Calculated properties

We ran r²SCAN on CMn₆NSn₂ (C2/m) (remark: doubtful) and found that its formation energy is -0.1 eV atom⁻¹.